Calculated properties

Q: What does PBEsol give for Cd₃Mg₂SeTe₄ [I4̄m2, No. 119]?
A: The Debye temperature (elastic) is 173.1 K.

Q: What does r2SCAN give for lithium hafnate [C2/m, No. 12]?
A: The mean nearest-neighbour (NN) distance of hafnium for a coordination number of 6 is 2.082 angstrom.

Q: What does TASK give for AsTe₂ [C2/m, No. 12]?
A: The near-Fermi-level density of states (DOS, window half-width ≈ 0.2 eV) is 0.329 states/eV per atom.

Q: What does mBEEF give for CoBiSe [Pmn2₁, No. 31] (on the lattice of CoBiTe)?
A: The near-Fermi-level density of states (DOS, window half-width ≈ 0.2 eV) is 0.281 states/eV per atom.

Task: estimate the PBEsol result for TiPtCu₂ [Cmcm, No. 63].
Answer: Debye temperature (elastic) 316.9 K

Task: estimate the LDA result for Ba₂SrCu₃O₆ [C2/m, No. 12] (remark: doubtful: it includes the strain energy of another functional's geometry).
Answer: E_f -2.0 eV atom⁻¹

Q: What does r2SCAN give for Al₄SnSiSe₂ [I4̄, No. 82] (remark: without LO-TO splitting)?
A: The highest Γ-point phonon frequency is 432 cm-1.

Task: estimate the r2SCAN result for Ba₃BSbO₃ [P6₃/mmc, No. 194].
Answer: density ρ 4.957 g/cm^3, mean nearest-neighbor separation 2.186 angstrom, a 5.594 angstrom, length of lattice vector c 14.65 angstrom and d_avg (Ba site to first-shell neighbours) 2.781 angstrom

Q: What does HSE06 give for ZnMoN2 [P63/mmc] (-0.75% biaxial strain in the (10-10) plane)?
A: The theoretical bandgap energy is 1.0 eV.

Task: estimate the GAM result for Zr₄Ni₄AlGaSb₂ [I4̄, No. 82].
Answer: V/N 18 Å3/atom

Task: estimate the r2SCAN result for Pb₃SnSe₄ [C2/m, No. 12].
Answer: E_f -0.6 eV atom⁻¹

Q: What does SevenNet-l3i5 (machine-learned potential) give for Sr₄ZnCuO₆ [C2/m, No. 12]?
A: The lowest ω_opt(Γ) (< 0 if imaginary) is 100.2 cm-1.

Task: estimate the PBEsol result for CaZn₄Se₄Te [Imm2, No. 44].
Answer: lowest ω_opt(Γ) (< 0 if imaginary) 23.29 cm-1

Task: estimate the r2SCAN result for HfTi₃Pd₂ [P4mm, No. 99].
Answer: V/N 17 Å3/atom

Q: What does LDA give for TiAl3-type Pd₃In (+2% biaxial strain in the (110) plane)?
A: The V/N is 16 Å3/atom.

Q: What does LDA give for Ti₂Pt₂GeSi [R3m, No. 160] (remark: without LO-TO splitting)?
A: The highest Γ-point phonon frequency is 331 cm-1.